Ga2PAs (P3m1, no. 156), (11-20) facet, 3.9 Å thick by PBEsol+D3(BJ) (remark: doubtful: it includes the strain energy of another functional's geometry) => surface energy 0.88 J/m2
B19 WIr, (100) facet, 8.9 Å thick by DFT-LDA (remark: doubtful: it includes the strain energy of another functional's geometry) => surface energy 3.47 J/m2
chalcopyrite CuAlSe2, (110) facet, 10.0 Å thick by PET-OMAD-S (machine-learned potential) => surface energy 0.41 J/m2
TiW (Cmmm, no. 65), (100) facet, 7.8 Å thick by r2SCAN meta-GGA (remark: doubtful: it includes the strain energy of another functional's geometry) => surface energy 2.77 J/m2
Ta2O5 (Pmmn, no. 59), (010) facet, 19.5 Å thick by MACE-MPA-0 (machine-learned potential) => surface energy 0.69 J/m2
RhSi (P21/c, no. 14), (010) facet, 4.6 Å thick by PET-MAD-S 1.6 (machine-learned potential) => surface energy 1.63 J/m2
VFe2Al (Fm-3m), (110) surface, 4.0 Å film by DFT (PBEsol) (remark: doubtful) => surface energy 2.96 J/m2
CrB-type ZrNi, (001) facet, 10.2 Å thick by r2SCAN meta-GGA (remark: doubtful: it includes the strain energy of another functional's geometry) => surface energy 2.04 J/m2
In2GaAsSb2 (P3m1, no. 156), (11-20) facet, 6.7 Å thick by DFT-LDA (remark: doubtful: it includes the strain energy of another functional's geometry) => surface energy 0.60 J/m2
Nb2SiC (P4/mmm, no. 123), (110) facet, 9.7 Å thick by optB88-vdW (remark: doubtful: it includes the strain energy of another functional's geometry) => surface energy 0.47 J/m2
L11 NiCu, (10-10) facet, 5.7 Å thick by RPBE (remark: doubtful: it includes the strain energy of another functional's geometry) => surface energy 1.62 J/m2
IrNiGe2 (Pmn21, no. 31), (100) facet, 5.4 Å thick by PW91 (remark: doubtful: it includes the strain energy of another functional's geometry) => surface energy 1.66 J/m2